Pt5InSi (space group #123) by LDA -> electronic DOS in a window of about ±0.2 eV centered on the Fermi energy 0.443 states/eV per atom